Calculated properties

Task: estimate the rev-vdW-DF2 result for an ordered monolayer of the amine C8H19N (R-NH2 → RNH2*, R = octyl) on bare RuAl(110) (3.99 molecules per nm², 1 per cell) (remark: this kind of calculation missed its lab check; r2SCAN+rVV10's magnetism here may be an artefact; such changes were mostly too negative).
Answer: change in work function on coating -2.61 eV

Task: estimate the r2SCAN result for Hf-site Fe in HfZrO<sub>4</sub> (space group Pc) (M<sub>tot</sub> = 4 μ_B at q = +2, M<sub>tot</sub> = 5 μ_B at q = +1, metastable state at q = +1) (remark: the same atoms are lower as another defect).
Answer: mass-weighted displacement ΔQ between the charge states (+2/+1) 2.91 amu^½ Å and largest displacement of an atom between the charge states (+2/+1) 0.26 Å

Task: estimate the r2SCAN+rVV10//rev-vdW-DF2 result for the reaction Hf(MeCp)2(NH3)* → Hf(MeCp)2(NH2)* + H* on Hf/N-terminated HfN(100) (remark: the same calculation in rev-vdW-DF2 missed its lab check).
Answer: activation barrier from the adsorbed reactant 0.49 eV

Task: estimate the r2SCAN+rVV10 result for the reaction Sn-O + H2 → Sn-H + H-O of one molecule with one Sn-O bond in a-ZnSnO<sub>3</sub> (3-bond average, typical sites) (remark: this method missed its lab check on reaction energies; a learned potential made the glass; the search is unsure in glasses with a metal; reducing the cations instead may be far more favourable; many such bonds gave no path; at some sites the attacked bond doesn't fully break).
Answer: reaction energy (from the free gas and the empty glass, negative if favourable) 1.29 eV

Q: What does HSE06 give for Al-site Ca in alpha-Al<sub>2</sub>O<sub>3</sub> (charge 0, spin 1/2, about C1 symmetry, nucleus: Al with 6 O at 1.84 to 2.00 Å, 1.87 Å from the atom with the most spin) (remark: the sign means little, as η is near 1)?
A: The quadrupole coupling eQVzz/h of ²⁷Al is -2.25 MHz and the field-gradient asymmetry η is 0.93.

Task: estimate the rev-vdW-DF2 result for an ordered monolayer of the carboxylic acid C12H25NO2 (R-COOH → RCOO* + H*, R = 11-aminoundecyl, H* on a surface anion) on adsorbate-free monoclinic HfO<sub>2</sub>(-111) surface (1-molecule cell, 2.29 molecules/nm²) (remark: this kind of calculation missed its lab check).
Answer: monolayer thickness (from the uncoated surface's top atom to the molecules', not counting H) 7.5 Å

Q: What does r2SCAN ΔSCF on r2SCAN+rVV10 geometries give for a surface Pt atom (bonded to 9 Pt, and to Mo of the adsorbate; 0.2 Å above the adsorbate-free surface's top heavy atom) beside the adsorbed product of the step MoF6 → MoF5* + F* on clean Pt(111) surface (adsorbate coverage of 0.94 per nm²) (remark: its lab check passed, but had no case like this; the program warned about the relaxation's electronic state; the product may have lower forms)?
A: The core-level Pt 4f7/2 binding energy (from the Fermi level, calibrated to one measured line) is 71.70 eV, the core-level Pt 4f7/2 binding-energy shift (relative to the substrate's own line) is 0.64 eV, the initial-state part of the Pt 4f7/2 shift (relative to the substrate's own line) is 0.16 eV and the final-state (screening) part of the Pt 4f7/2 shift (relative to the substrate's own line) is 0.48 eV.

Task: estimate the HSE06 result for a pair made of La-site Zr and a vacancy on the O sublattice in hexagonal La<sub>2</sub>O<sub>3</sub> (lowest-energy configuration for each charge state) (remark: the supercell may bias an open shell's anisotropy; a charge isn't stable at this strain; not checked against measurements).
Answer: change in formation energy at +2% biaxial strain in the (001) plane (charge +2, Fermi level at the valence band top) 414 meV

Task: estimate the PBEsol on r2SCAN geometries result for an excess W atom in non-crystalline GeSe (total cell charge 0, mean over cells of the lowest-energy site) (remark: not checked against measurements; a learned potential made the glass).
Answer: solution energy (against bulk W) 0.86 eV and solution energy (against a free W atom) -8.29 eV

Q: What does LC-ωPBE-D3(BJ)/SMD//B3LYP-D4 with no outer waters give for the aqueous conversion of [Ga(C5H8NO2)(H2O)4]²⁺ (octahedral, singlet, ligand bound by 1 amine N and 1 carboxyl O) to [Ga(C5H9NO2)(OH)(H2O)3]²⁺ (trigonal bipyramidal, singlet, ligand bound by 1 carboxyl O, protonated at amine N) (balanced by liquid water; ligand, in any protonation state: L-prolinate) (remark: not checked against measurements)?
A: The standard Gibbs energy change at 25 °C is 15.8 kJ/mol.

Q: What does r2SCAN give for migration of the H interstitial in tetragonal WSi<sub>2</sub> (space group I4/mmm) (at the highest-energy saddle point for 3D diffusion, H coordinated by 2 Si)?
A: The Bader charge of H is -0.74 e and the Bader volume of H is 4.3 Å³.

Task: estimate the PBEsol result for anti-site disordering in cubic Al<sub>2</sub>La (space group Fd-3m) (chemical long-range order 0.01 on a scale from 0 for random to 1 for ordered) (remark: the lattice partly rebuilt itself on relaxing; a cell changed shape, which a film might not allow; not fully relaxed).
Answer: typical distance from La to the nearest La 3.44 Å, typical distance from La to the nearest Al 3.10 Å and typical distance from Al to the nearest Al 2.66 Å

Task: estimate the r2SCAN result for a freestanding 0.95 nm thick membrane with (110) surface orientation, made of cubic ScAl (space group Pm-3m) (conduction along [1-10] at 300 K, 4 atomic planes thick) (remark: not checked against measurements).
Answer: ballistic conductance per width 4.86 G₀/nm, ballistic conductance per cross-sectional area 0.394 ×10¹⁵ S/m², ratio to the bulk's ballistic conductance per area 1.02 and ratio to the bulk's conductivity (at the same constant relaxation time) 0.668

Task: estimate the PBEsol (partly with r2SCAN force constants) + T-matrix and Boltzmann transport result for Zn-site Si in rhombohedral ZnInGaO<sub>4</sub> (space group R3m) (ordered model, q = +2, n<sub>def</sub> = 1×10²⁰ cm⁻³, without phonon-carrier scattering) (remark: the same calculation in r2SCAN missed its lab check on dopants that give free carriers; the defect's scattering is probably a little low; the real, disordered material conducts heat much less well).
Answer: mean phonon-defect scattering rate (0.5 THz) 0.077 ns⁻¹ and mean phonon-defect scattering rate (1 THz) 1.9 ns⁻¹

Task: estimate the r2SCAN ΔSCF on r2SCAN+rVV10 geometries result for a C atom (bonded to 3 H and C) of intact adsorbed butanal on hydroxylated anatase TiO2(001), with 4.7 terminal OH per nm² (coverage 0.78 per nm²) (remark: not checked against measurements; the real surface's full reconstruction is left out; at best metastable, as a reacted form is lower; a bond of the surface opens).
Answer: core-level C 1s binding-energy shift (relative to C bonded to 3 H and C in gaseous butanal) -0.28 eV, initial-state part of the C 1s shift (relative to C bonded to 3 H and C in gaseous butanal) 0.73 eV and final-state (screening) part of the C 1s shift (relative to C bonded to 3 H and C in gaseous butanal) -1.01 eV

Task: estimate the r2SCAN result for Ga-site Sn with added F close to the a-Al<sub>2</sub>O<sub>3</sub>/a-InGaZnO<sub>4</sub> interface (0.6 Å into the a-InGaZnO<sub>4</sub> from interface 1) (remark: one site in one model; the passivant doesn't stay bonded at the defect; its depth differs with its charge; not checked against measurements).
Answer: binding energy (positive if bound) relative to interstitial F 6.3 Å into the amorphous InGaZnO4 (Fermi level at the VBM of amorphous InGaZnO4) 0.60 eV, binding energy (positive if bound) relative to interstitial F 6.3 Å into the amorphous InGaZnO4 (Fermi level at mid-gap of amorphous InGaZnO4) 0.60 eV and binding energy (positive if bound) relative to interstitial F 6.3 Å into the amorphous InGaZnO4 (Fermi level at the CBM of amorphous InGaZnO4) 0.60 eV

Task: estimate the r2SCAN+rVV10 result for the reaction Sn-O + NH3 → Sn-NH2 + H-O of one molecule with one Sn-O bond in a-SnO<sub>2</sub> (molecular precursor state for attack at Sn bonded to 5 O, leaving O bonded to 3 Sn at 106° and 126° to the target bond, a single 2.05 Å bond selected for low TS energy) (remark: a learned potential made the glass; other bonds change too).
Answer: Bader charge of the attacked Sn 2.49 e, Bader charge of the leaving O -1.27 e, Bader charge of the molecule's N -1.38 e and Bader charge of the transferred H 0.53 e

Q: What does PBEsol on rescaled r2SCAN geometries give for a freestanding 1.23 nm thick membrane with (11-20) surface orientation, made of trigonal Cu<sub>2</sub>Al<sub>3</sub> (space group P-3m1) (6-layer slab) (remark: this method missed its lab check on elements' work functions)?
A: The work function is 4.52 eV.

Task: estimate the r2SCAN result for an O atom (neighbours Ga at 1.83 Å (which has 4 O), In at 2.06 Å (5 O), In at 2.11 Å (5 O); 2.66 Å from the defect) at an O vacancy (charge +2; the missing O was bonded to 2 In and 1 Ga; nearest metals In at 2.3 Å, Ga at 2.6 Å, In at 2.8 Å, Zn at 3.0 Å and In at 3.8 Å) in non-crystalline In–Ga–Zn oxide with [In]:[Ga]:[Zn] = 4:1:1 (remark: such values missed their lab check; a learned potential made the glass).
Answer: quadrupole coupling C_Q of ¹⁷O 5.41 MHz and field-gradient asymmetry η 0.25

Task: estimate the HSE06-D3(BJ)//r2SCAN+rVV10 result for the etch step CF3(g) → CF3 (on the site's neighbour Si), with none of the surface's bonds parted (the first reaction of CF3• near the Si-Si back bond of (*Si)2(*SiF)SiF) on (2×1)-reconstructed Si(100) surface with each dimer atom capped by a single F (simulation cell of 1.18 nm²) (remark: not checked against measurements).
Answer: adsorption energy before reaction (negative if bound) -0.17 eV and reaction energy (from the separated reactants to the product) 0.04 eV

Q: What does r2SCAN give for W-site vanadium in monoclinic WO<sub>3</sub> (space group P2<sub>1</sub>/c)?
A: The unpaired electrons (charge +3) is 0.0, the unpaired electrons (charge +2) is 1, the unpaired electrons (charge +1) is 0.0 and the unpaired electrons (charge -1) is 0.0.

Q: What does r2SCAN give for Ni-site Sn in cubic Ni<sub>3</sub>Si (space group Pm-3m)?
A: The Bader charge of Sn is 0.52 e, the magnetic moment of Sn is 0 μB, the relaxation volume is 11.4 Å³, the shortest Sn-Ni distance is 2.49 Å and the shortest Sn-Si distance is 2.69 Å.

Task: estimate the HISS result for interstitial H near the h-BN/monolayer WSe<sub>2</sub> interface (3.3 Å into the h-BN from interface 2, bonded to 1 N at charge +1, bonded to 2 B at charge -1) (remark: one site in one model; a metastable level in HSE06; includes a wider rearrangement of the stack; not converged with the cell's size; the same calculation in HSE06 missed its lab check).
Answer: transition level above valence band of monolayer WSe2 (0/-1) 0.81 eV

Q: What does B3LYP-D4/C-PCM give for the transition state in the aqueous oxidation of the Si-B bond of SiH2(OH)-BH3⁻ (a cluster model of boron-doped silicon) by H2O2 with NH3 (3 further explicit waters, etchant at 1 mol/L, its parts already together, one-step oxidation; at this point: Si-O forms, B-O forms, Si-B breaks and O-O breaks)?
A: The Si-B distance (bond to the leaving group) is 2.089 Å, the magnitude of the imaginary frequency is 552 cm-1, the Si-O distance (forming bond) is 1.813 Å and the angle between the forming bond and the bond to the leaving group is 81 degrees.